Calculated properties

r2SCAN+rVV10 predicts that Lu-doped wurtzite AlN with Lu on 33.3% of cation sites ((0001) film, equibiaxial strain +1%, one SQS realization, cell contents Al32Lu16N48) has an effective coordination number (ECN) of Al of 3.9, a mean bond distance of Al to its bonded neighbours of 1.924 Å, an effective coordination number (ECN) of Lu of 4.1, a mean bond distance of Lu to its bonded neighbours of 2.176 Å, an effective coordination number (ECN) of N of 3.6 and a mean bond distance of N to its bonded neighbours of 1.970 Å.

r2SCAN+rVV10 predicts that Zr-doped wurtzite Al0.75Sc0.25N with Zr on 6.25% of cation sites and charge-compensating vacancies on 2.08% of cation sites ((0001) film, equibiaxial strain +1%, one SQS realization, cell contents Al32Sc12Zr3N48) has an effective coordination number (ECN) of Al of 4.0, a mean bond distance of Al to its bonded neighbours of 1.909 Å, an effective coordination number (ECN) of Sc of 4.1, a mean bond distance of Sc to its bonded neighbours of 2.098 Å, an effective coordination number (ECN) of Zr of 4.5 and a mean bond distance of Zr to its bonded neighbours of 2.111 Å.

r2SCAN+rVV10 gives Y-doped wurtzite AlN with Y on 8.33% of cation sites ((0001) film, equibiaxial strain +2%, one SQS realization, cell contents Al44Y4N48) an effective coordination number (ECN) of Al of 4.0, a mean bond distance of Al to its bonded neighbours of 1.917 Å, an effective coordination number (ECN) of Y of 4.2, a mean bond distance of Y to its bonded neighbours of 2.219 Å, an effective coordination number (ECN) of N of 3.8 and a mean bond distance of N to its bonded neighbours of 1.925 Å.

r2SCAN+rVV10 predicts that polar Pca2₁ Hf0.5Zr0.5O2 containing Al on 12.5% of cation sites together with compensating O-site vacancies on 3.12% of O sites ((111) film, equibiaxial strain 0%, one SQS realization, cell contents Hf14Zr14Al4O62) (remark: the polar phase is strongly distorted; a more distorted form of the stress-free polar phase is lower) has an effective coordination number (ECN) of Al of 5.0, a mean bond distance of Al to its bonded neighbours of 1.891 Å, an effective coordination number (ECN) of Hf of 6.4, a mean bond distance of Hf to its bonded neighbours of 2.114 Å, an effective coordination number (ECN) of Zr of 6.3 and a mean bond distance of Zr to its bonded neighbours of 2.129 Å.